Gd2Pd6In (P-3m1, no. 164) was studied in SevenNet-0 (machine-learned potential), where its lowest optical phonon frequency at Γ (imaginary shown as negative) equals 54.69 1/cm.
Within r²SCAN, SbInPAs (R3m, no. 160) (remark: doubtful: it includes the strain energy of another functional's geometry) is found to have an E_form of 0.1 eV per atom.